First-principles data

We ran rev-vdW-DF2//r²SCAN+rVV10 on the reaction Ga(CH3)3(g) → Ga(CH3)2* + CH3* (dissociative adsorption; Ga(CH3)2 goes to the N atom and CH3 to the Ga atom) at two bonded surface atoms (bare Ga and bare N) on clean GaN(10-10), with one Si atom in the nearest like top site that isn't bonded to the site (1.32 nm² cell) (remark: not checked against measurements) and found that its product energy referenced to the separated reactants is -2.33 eV.
We ran r²SCAN on a C vacancy near the SiO₂/4H-SiC(11̄00) interface (1.2 Å into the 4H-SiC from interface 2, at a site bonded to 4 Si, Fermi level at the VBM of 4H-SiC, against graphite) (remark: one site in one model; the carrier is trapped on other atoms nearby; involves a charge that breaks a bond of the interface's own; not checked against measurements) and found that its formation energy for a defect charge of -2 is 8.97 eV.
We ran HSE06 on r²SCAN geometries on an O atom (neighbours In at 2.10 Å (which has 6 O), In at 2.13 Å (6 O), In at 2.18 Å (5 O), In at 2.39 Å (4 O); 3.07 Å from the defect) at an O vacancy (charge 0; the missing O was bonded to 4 In; nearest metals In at 1.9 Å, In at 2.2 Å, In at 2.3 Å, In at 2.7 Å and In at 3.9 Å) in amorphous 4:1:1 indium-gallium-zinc oxide (remark: such values missed their lab check; a learned potential made the glass) and found that its ¹⁷O quadrupole coupling constant (C_Q) is 3.08 MHz and its quadrupole asymmetry parameter η is 0.69.
We ran rev-vdW-DF2 on the band of the O-H stretch of hydrogen-bonded OH bonded to two La (one mode per cell) at the reacting site before the step O-H* + HfCl4 → O-HfCl3* + HCl on hydroxylated h-La₂O₃(0001) (10.0 OH nm⁻²) (1.2 nm² cell) (remark: not checked against measurements; one of several forms of this termination) and found that its infrared intensity per cell for polarization perpendicular to the surface is 4.8 km/mol.
When an In atom (bonded to 5 O at 2.07 to 2.29 Å) in amorphous 3:2:1 indium-gallium-zinc oxide (defect-free, quenched sample 3) is calculated with LAK on r²SCAN geometries (remark: such values missed their lab check, which had only other elements; a learned potential made the glass), the indium-115 quadrupolar coupling C_Q is 219 MHz.
We ran r²SCAN on r²SCAN+rVV10 geometries on the reaction Ga-O + HCl → Ga-Cl + H-O of one molecule with one Ga-O bond in amorphous Ga2O3 (mean over 3 typical bonds) (remark: the same calculation in r2SCAN+rVV10 missed its lab check on reaction energies; a learned potential made the glass; the search is unsure in glasses with a metal; at some sites the attacked bond doesn't fully break; at some sites it includes a lasting rearrangement of the glass) and found that its reaction energy ΔE referenced to the isolated molecule and the bare glass, negative if favorable is 0.97 eV.
When a Ga atom (bonded to 5 O; 3.03 Å from the defect) at interstitial H (charge -1; as a hydroxyl; nearest metals Zn at 2.6 Å, Zn at 2.7 Å, In at 2.7 Å, Ga at 3.0 Å and Zn at 3.2 Å) in amorphous 2:1:2 indium-gallium-zinc oxide is calculated with HSE06 on r²SCAN geometries (remark: such values missed their lab check; a learned potential made the glass; it may ionize in a larger cell; metals trap two of the electrons, and in HSE06 such forms are almost never as stable as charge +1; includes a lasting rearrangement of the glass), the ⁷¹Ga QCC (C_Q) is -12.8 MHz.
We ran rev-vdW-DF2//r²SCAN+rVV10 on the reaction O-H* + ZrBr4 → O-ZrBr3* + HBr (first ligand exchange) on α-Al₂O₃(0001) bearing 15.3 bridging OH per nm² (hydroxylated) (1.37 nm² cell) (remark: r2SCAN+rVV10 missed its lab check on barriers; a higher saddle may lie on the way; no saddle was found) and found that its energy barrier relative to the adsorbed reactants is 1.33 eV.